1. V3RhAu [I4mm], Co substituting for Rh, 1 in 5: HSE06 substitution energy 1.70 eV